Simulation summary

LDA run on Al₂Ti₄CN (P3̄m1), pressurized to 7.5 GPa finished: density of states at the Fermi level = 0.468 states/eV per atom
LAK run on Ta₂Br (C2/m), in the Ta₂Cl lattice finished: calculated band gap = 0.0 eV